{"formula": "ordered Sc2In0.5Ga0.5", "sg": "P-6m2", "xc": "PBEsol", "remark": "doubtful: it includes the strain energy of another functional's geometry", "formation energy [eV/atom]": -0.5}
{"formula": "η-AuSn4", "sg": "Ccce", "xc": "r²SCAN", "formation energy [eV/atom]": 0.0, "measured": "AuSn4 (η, PtSn4 type, Aea2): formation enthalpy = -39.5 kJ/mol"}
{"formula": "Li-Ag compound LiAg3", "sg": "Pm-3m", "xc": "PET-MAD-S 1.6 (machine-learned potential)", "formation energy [eV/atom]": -0.1}
{"formula": "Ta3Co8Al", "sg": "C2/m", "xc": "r²SCAN", "remark": "doubtful: it includes the strain energy of another functional's geometry", "formation energy [eV/atom]": -0.1}
{"formula": "ruthenium iridium tungsten oxide RuIrW2O10", "sg": "Cm", "xc": "revPBE", "remark": "doubtful: it includes the strain energy of another functional's geometry", "formation energy [eV/atom]": -1.3}
{"formula": "vacancy-ordered double perovskite Rb2SnCl6", "xc": "PBEsol", "formation energy [eV/atom]": -1.6, "measured": "formation enthalpy = -1529 kJ/mol (single crystal, 298 K)"}
{"formula": "PdSeS", "sg": "Pca21", "xc": "rSCAN", "remark": "doubtful: it includes the strain energy of another functional's geometry", "formation energy [eV/atom]": -0.3}
{"formula": "K2Na2Pb2P3N", "sg": "Fmm2", "xc": "PBEsol", "remark": "doubtful: it includes the strain energy of another functional's geometry", "formation energy [eV/atom]": 0.1}
{"formula": "ordered Sr0.75Ca0.25Pb3", "sg": "Im-3m", "xc": "PBEsol", "remark": "doubtful: it includes the strain energy of another functional's geometry", "formation energy [eV/atom]": -0.4}
{"formula": "Mo4Se5STe2", "case": "freestanding sheet", "xc": "PET-OMAD-S (machine-learned potential)", "formation energy [eV/atom]": -0.6}
{"formula": "Cu-Sn-Bi compound Cu3Sn2Bi", "sg": "P-3m1", "xc": "PET-OMat-S (machine-learned potential)", "formation energy [eV/atom]": 0.0}
{"formula": "HfTiN2", "sg": "P-6m2", "xc": "PBE", "formation energy [eV/atom]": -1.6}
{"formula": "AlBPN", "sg": "Pmc21", "xc": "SCAN", "remark": "doubtful: it includes the strain energy of another functional's geometry", "formation energy [eV/atom]": -0.7}
{"formula": "magnesium zinc scandium oxide MgZnSc4O8", "sg": "F-43m", "xc": "PBE", "remark": "doubtful: it includes the strain energy of another functional's geometry", "formation energy [eV/atom]": -3.1}
{"formula": "scandium gallium aluminum nitride Sc2GaAl3N6", "sg": "C2/m", "xc": "MACE-MPA-0 (machine-learned potential)", "formation energy [eV/atom]": -1.2}
{"formula": "ordered Mo0.5W0.5Te2", "sg": "C2/m", "xc": "LDA", "remark": "doubtful: it includes the strain energy of another functional's geometry", "formation energy [eV/atom]": -0.1}
{"formula": "Re3WS4Se4", "sg": "R3m", "xc": "rev-vdW-DF2", "remark": "doubtful: it includes the strain energy of another functional's geometry", "formation energy [eV/atom]": -0.4}
{"formula": "ordered InSe0.5S0.5", "sg": "Pmn21", "xc": "r²SCAN", "remark": "doubtful: it includes the strain energy of another functional's geometry", "formation energy [eV/atom]": -0.7}
{"formula": "Ba2CaPbTi4O12", "sg": "I4/mmm", "xc": "PBEsol", "formation energy [eV/atom]": -3.0}
{"formula": "Ru-Ni-Pt-Al compound RuNiPtAl3", "sg": "C2/m", "xc": "WC", "remark": "doubtful: it includes the strain energy of another functional's geometry", "formation energy [eV/atom]": -0.8}
{"formula": "BaZrAl4Si3Ge", "sg": "Pm", "xc": "RPBE", "remark": "doubtful: it includes the strain energy of another functional's geometry", "formation energy [eV/atom]": -0.2}
{"formula": "cesium potassium selenide CsKSe3", "sg": "Cm", "xc": "PBEsol", "formation energy [eV/atom]": -0.8}
{"formula": "Cs2NF", "sg": "Imm2", "xc": "PET-MAD-S 1.6 (machine-learned potential)", "formation energy [eV/atom]": -0.4}
{"formula": "SnGe3Si4C8", "sg": "R3m", "xc": "PBEsol", "formation energy [eV/atom]": 0.2}